We ran PBEsol on Co₆BSn₂ [Fm3̄m] and found that its enthalpy of formation is -0.12 eV atom⁻¹. When a neutral H interstitial defect (Hᵢ) in KCrSeTe [R3m] (supercell of 28 atoms) is calculated with HSE06, the theoretical widest band gap in the vicinity of the Fermi level is 1.004 eV, the theoretical ε(lowest unoccupied) − ε(highest occupied) is 1.004 eV, the M_tot per cell is 20 μB and the maximum spin magnetic moment on a single atom is 3.316 μB. When a Mg atom occupying a Sc lattice site (MgSc) in ScBiRu₂O₆ [R3] (1 out of 4) is calculated with r2SCAN+SOC (remark: doubtful: it includes the strain energy of another functional's geometry), the ΔE_sub is 2.56 eV. We ran LDA on a Ga atom occupying an In lattice site (GaIn) (site 3 of 3) in Sc₃In₅ [Cmmm] (1 out of 20) (remark: doubtful: it includes the strain energy of another functional's geometry) and found that its ΔE_sub is -0.02 eV. When LaPtSi [Fdd2] is calculated with r2SCAN, the lattice parameter a is 6.040 Å, the cell length b is 6.044 Å, the unit cell dimension c is 14.60 Å, the D_calc is 9.024 g/cc, the average nearest-neighbour interatomic distance is 2.695 Å and the average distance from Pt to its 3 nearest neighbors is 2.450 Å. When the Ni₆GeTe₂ (100) surface [I4mm] (slab thickness = 3.7 Å) is calculated with optPBE-vdW, the density of states within about 0.2 eV of the Fermi energy is 1.137 states/eV per atom. When a neutral Cd vacancy (next to 1 S and 3 Se) in Cd5SSe4 [I-4] (30-atom cell) is calculated with r2SCAN (remark: doubtful: the moment doesn't fit the electron count, so bands are partly filled on this k-mesh), the M_tot per cell is 1.744 μB and the maximum spin magnetic moment on a single atom is 0.263 μB. When a Sn atom occupying an In lattice site (SnIn) (site 4 of 8) in ordered InP₀.₇₅As₀.₂₅ [P3m1] (1 out of 24) is calculated with r2SCAN (remark: doubtful), the M_tot per cell is 0.481 μB and the maximum spin magnetic moment on a single atom is 0.070 μB.